Simulation summary

compound, space group, system, functional, remark, surface energy referenced to the bulk and molecular H2 [J m-2]
Si, C2/m, "(001) surface, 12.5 Å film, hydrogen-capped", PET-MAD-S 1.6 (machine-learned potential), -, 0.164
SnGe2Si2, C2/m, "(001) surface, 11.0 Å film, hydrogen-capped", N12, doubtful: it includes the strain energy of another functional's geometry, 0.548
ordered Sn0.25Ge0.75, "Pmm2, no. 25", "(110) slab, H-passivated thin film, t = 10.6 Å", DFT-HSE06, doubtful: it includes the strain energy of another functional's geometry, 0.409
SnSi2Ge3, "Cmc21, no. 36", "(010) slab, H-passivated thin film, t = 10.5 Å", DFT-HSE06, doubtful: it includes the strain energy of another functional's geometry, 0.157
GeSi5, "P21/m, no. 11", "(010) slab, H-passivated thin film, t = 5.8 Å", r²SCAN+rVV10, -, 0.267
SnGe5, "P21/m, no. 11", "(001) slab, H-passivated thin film, t = 10.1 Å", DFT-r2SCAN, -, 0.292
SnSiGe2, Pmc21, "(010) surface, 21.3 Å film, hydrogen-capped", DFT-PBEsol, -, 0.408
Sn2SiGe3, "I-4m2, no. 119", "(100) slab, H-passivated thin film, t = 8.4 Å", DFT (LDA), doubtful: it includes the strain energy of another functional's geometry, 0.298
Ge5Si, P21, "(100) surface, 11.8 Å film, hydrogen-capped", r²SCAN+rVV10, doubtful: it includes the strain energy of another functional's geometry, 0.392
SnGe4Si, "I-4m2, no. 119", "(100) slab, H-passivated thin film, t = 6.1 Å", MS1, doubtful: it includes the strain energy of another functional's geometry, 0.164
Ge2Si, "P21, no. 4", "(001) slab, H-passivated thin film, t = 11.7 Å", MACE-MPA-0 (machine-learned potential), -, 0.217
SnGe2, I41/amd, "(001) surface, 4.5 Å film, hydrogen-capped", DFT-r2SCAN, -, 0.473
Ge4Si, I41/amd, "(001) surface, 14.0 Å film, hydrogen-capped", DFT-r2SCAN, -, 0.644
ordered Si0.5Sn0.5, "Pmna, no. 53", "(100) slab, H-passivated thin film, t = 8.3 Å", DFT-r2SCAN, -, 0.165
ordered Si0.5Ge0.25Sn0.25, "Fmm2, no. 42", "(010) slab, H-passivated thin film, t = 14.5 Å", DFT-r2SCAN, -, 0.303
ordered Sn0.5Ge0.5, "P63/mmc, no. 194", "(0001) slab, H-passivated thin film, t = 14.1 Å", optB88-vdW, doubtful: it includes the strain energy of another functional's geometry, 0.535